Calculated properties

formula & symmetry & case & method & remark & result \\
\hline
aqueous oxidation of the Si-Sb bond of Si(OH)3-SbH2 (a cluster model of antimony-doped silicon) by peracetic acid & - & 3 further explicit waters, etchant at 1 mol/L, a third alternative to the lowest path found, multistep oxidation & PBE0-D3(BJ)/SMD//B3LYP-D4 & this method missed its lab check; rough, as a constrained structure stands in for a saddle & Gibbs energy barrier at 25 °C (largest rise from the reactants or any minimum reached first) 68.3 kJ/mol \\
the transition state of the gas-phase protolysis Mo(CH2CHCH2)4 + HCl → Mo(CH2CHCH2)3Cl + CH3CHCH2 & - & singlet path, step 1 of 2 & ωB97X-D3(BJ) & - & Mo-C distance (bond that the reaction breaks) 2.28 Å; Mo-C Mayer bond order (bond that the reaction breaks) 1.57; H-Cl distance (bond that the reaction breaks) 1.71 Å; H-Cl Mayer bond order (bond that the reaction breaks) 0.47; Mo-Cl distance (bond that the reaction forms) 3.89 Å; Mo-Cl Mayer bond order (bond that the reaction forms) 0.06 \\
ZnO & P63mc, #186 & hexagonal wurtzite, one-dimensional strain perpendicular to (11-20), lateral cell dimensions kept constant & r2SCAN & past the first instability in r2SCAN & distance between the Zn-O neighbours that the load stretches most (at 21% tensile strain) 2.226 Å; distance between the Zn-O neighbours that the load stretches most (at 24% tensile strain) 2.281 Å; distance between the Zn-O neighbours that the load stretches most (at 27% tensile strain) 2.341 Å \\
a single V adatom on Pd(111) & - & - & transition-state theory on RPBE with PBEsol's prefactor & the same calculation in r2SCAN+rVV10 missed its lab check on barriers; functionals disagree on its spin; the slab's magnetism may be an artefact & rate per path of hopping in the easiest direction (25 °C) 1.8e+10 s⁻¹; rate per path of hopping in the easiest direction (100 °C) 5.5e+10 s⁻¹; rate per path of hopping in the easiest direction (250 °C) 2e+11 s⁻¹ \\